Calculated properties

Zn2GeTe4 (I-42m), neutral Ge vacancy, 35-atom cell
functional: r2SCAN meta-GGA
average outward movement of the atoms coordinating the defect site: -0.549 angstrom
maximum host-atom displacement: 0.848 angstrom

rhombohedral InGa3Sb4 (No. 160), neutral vacant Sb site (site 8 of 8), 48 atoms per supercell
functional: DFT (PBEsol)
average outward movement of the atoms coordinating the defect site: -0.666 angstrom
maximum host-atom displacement: 1.288 angstrom

FeCo2PtNi4 (P4mm), neutral Ni-on-Co antisite, 32-atom cell
functional: r2SCAN meta-GGA
average outward movement of the atoms coordinating the defect site: 0.001 angstrom
maximum host-atom displacement: 0.021 angstrom

NbW3S6Se2 (P-6m2), neutral Se-on-W antisite (site 2 of 2), 36-atom cell
functional: r2SCAN+rVV10
average outward movement of the atoms coordinating the defect site: 0.128 angstrom
maximum host-atom displacement: 0.175 angstrom

Ga6PAs5 (P31m), neutral Ga vacancy (site 3 of 3), 36-atom cell
functional: r2SCAN meta-GGA
average outward movement of the atoms coordinating the defect site: -0.154 angstrom
maximum host-atom displacement: 0.257 angstrom

MgCd5STe5 (P3m1), neutral Cd vacancy (site 2 of 5), 36-atom cell
functional: r2SCAN meta-GGA
average outward movement of the atoms coordinating the defect site: -0.264 angstrom
maximum host-atom displacement: 0.282 angstrom

Sn3Si5 (P-4m2), neutral Si vacancy (next to 4 Si), 32-atom cell
functional: DFT (PBEsol)
average outward movement of the atoms coordinating the defect site: -0.381 angstrom
maximum host-atom displacement: 0.442 angstrom

CaSeO4 (I41/a), neutral Se vacancy, 24-atom cell
functional: r2SCAN meta-GGA
average outward movement of the atoms coordinating the defect site: -0.331 angstrom
maximum host-atom displacement: 1.246 angstrom

Ti2CoNiSi2 (Pmc21), neutral Co-on-Ni antisite, 24-atom cell
functional: r2SCAN meta-GGA
average outward movement of the atoms coordinating the defect site: -0.011 angstrom
maximum host-atom displacement: 0.040 angstrom

trigonal CaMgGe (No. 157), neutral vacant Ge site (next to 3 Ca and 6 Mg), 27 atoms per supercell
functional: r2SCAN meta-GGA
average outward movement of the atoms coordinating the defect site: -0.015 angstrom
maximum host-atom displacement: 0.097 angstrom

tetragonal MgLaPdSi2 (No. 119), neutral Mg-on-Pd antisite defect, 25 atoms per supercell
functional: r2SCAN meta-GGA
average outward movement of the atoms coordinating the defect site: 0.077 angstrom
maximum host-atom displacement: 0.083 angstrom

monoclinic MgHgZn3Te5 (No. 8), neutral Mg-on-Zn antisite defect (site 3 of 3), 30 atoms per supercell
functional: r2SCAN meta-GGA
average outward movement of the atoms coordinating the defect site: 0.107 angstrom
maximum host-atom displacement: 0.128 angstrom

rhombohedral Mg2CdTeO6 (No. 146), neutral vacant Cd site, 40 atoms per supercell
functional: r2SCAN meta-GGA
average outward movement of the atoms coordinating the defect site: 0.052 angstrom
maximum host-atom displacement: 0.220 angstrom

orthorhombic RbKAuSb (No. 40), neutral K-on-Au antisite defect, 32 atoms per supercell
functional: r2SCAN meta-GGA
average outward movement of the atoms coordinating the defect site: 0.177 angstrom
maximum host-atom displacement: 0.444 angstrom

trigonal Hf3Ti3Ge2Si (No. 157), neutral vacant Ti site, 27 atoms per supercell
functional: r2SCAN meta-GGA
average outward movement of the atoms coordinating the defect site: -0.026 angstrom
maximum host-atom displacement: 0.225 angstrom

trigonal In8Te3Se4S (No. 156), neutral vacant In site (site 4 of 8), 48 atoms per supercell
functional: r2SCAN+D3(BJ)
average outward movement of the atoms coordinating the defect site: 0.033 angstrom
maximum host-atom displacement: 1.122 angstrom

MgY2Al (P4/mmm), neutral Al vacancy, 32-atom cell
functional: r2SCAN meta-GGA
average outward movement of the atoms coordinating the defect site: -0.010 angstrom
maximum host-atom displacement: 0.055 angstrom

Fe5Ge (P-3m1), neutral Fe vacancy (next to 11 Fe and 3 Ge), 36-atom cell
functional: r2SCAN meta-GGA
average outward movement of the atoms coordinating the defect site: -0.032 angstrom
maximum host-atom displacement: 0.143 angstrom

InAl3N4 (Amm2), neutral Al-on-In antisite, 32-atom cell
functional: r2SCAN meta-GGA
average outward movement of the atoms coordinating the defect site: -0.194 angstrom
maximum host-atom displacement: 0.199 angstrom

orthorhombic Ba2Pt4Ga3Sb (No. 21), neutral Ga-on-Ba antisite defect, 30 atoms per supercell
functional: r2SCAN meta-GGA
average outward movement of the atoms coordinating the defect site: -0.039 angstrom
maximum host-atom displacement: 0.189 angstrom

Al4AsSb3 (I-42m), neutral Sb vacancy (site 3 of 3), 32-atom cell
functional: r2SCAN meta-GGA
average outward movement of the atoms coordinating the defect site: -0.245 angstrom
maximum host-atom displacement: 0.882 angstrom

monoclinic Fe3PtNi8 (No. 10), neutral vacant Ni site (site 5 of 5), 24 atoms per supercell
functional: r2SCAN meta-GGA
average outward movement of the atoms coordinating the defect site: -0.019 angstrom
maximum host-atom displacement: 0.072 angstrom

LaAuIn5 (P4/mmm), neutral In-on-La antisite, 28-atom cell
functional: r2SCAN meta-GGA
average outward movement of the atoms coordinating the defect site: -0.050 angstrom
maximum host-atom displacement: 0.085 angstrom

double perovskite Ba2LuSbO6, neutral vacant Sb site, 40 atoms per supercell
functional: r2SCAN meta-GGA
average outward movement of the atoms coordinating the defect site: 0.152 angstrom
maximum host-atom displacement: 0.152 angstrom